Crystal & Space group & Functional & Average volume per atom [Å³ per atom] \\
\hline
BaCa$_{2}$Ag$_{2}$Sn$_{2}$ & #166 & r2SCAN & 30 \\
C18H2BrClF10 & P-1 & r²SCAN+rVV10 & 13 \\
Ag$_{4}$SnBr$_{6}$ & #8 & r²SCAN+rVV10 & 26 \\
(CH3NH3)2AgRuCl6 & P-1 & r²SCAN+rVV10 & 12 \\
Rh$_{3}$GaB & #194 & r2SCAN & 13 \\
Sr$_{4}$AlNbO$_{8}$ & #14 & r2SCAN & 15 \\
C15 CaNi$_{2}$ & #227 & r2SCAN & 15 \\
Ag$_{2}$Au$_{5}$Zn & #139 & r2SCAN & 17 \\
Au$_{4}$InBi$_{2}$Sb & #139 & r²SCAN+rVV10 & 24 \\
La$_{2}$Rh & #62 & r2SCAN & 28 \\
C$_{9}$H$_{18}$N$_{2}$O$_{2}$ & #2 & r²SCAN+rVV10 & 8 \\
Ti$_{3}$Co$_{2}$Ga & #123 & r2SCAN & 14 \\
BiIn$_{3}$Br$_{6}$ & #14 & r²SCAN+rVV10 & 34 \\
U4TiO4Se4 & C2/m & r2SCAN & 20 \\
AgIn$_{8}$Ga$_{2}$ & #71 & r2SCAN & 24 \\
Ni$_{3}$Pt & #194 & r2SCAN & 12 \\